Tm on InGaP2(110) by DFT-r2SCAN => interface energy -3.70 J/m²
Cr deposited on GaAs(001) by DFT-r2SCAN => interface energy 1.63 J/m²
Li deposited on Ge(001) by DFT-r2SCAN => interface energy -1.17 J/m²
Ni2Si deposited on ZnS(001) by DFT-r2SCAN => interface energy 1.47 J/m²
Gd3Si5 deposited on SiGe(001) by DFT-r2SCAN => interface energy 0.698 J/m²
ZrSi2 deposited on InAs(110) by DFT-r2SCAN => interface energy 0.109 J/m²
ZrSi2 deposited on CdS(0001) by DFT-r2SCAN => interface energy -0.917 J/m²
Ti on ZnTe(001) by DFT-r2SCAN => interface energy 0.163 J/m²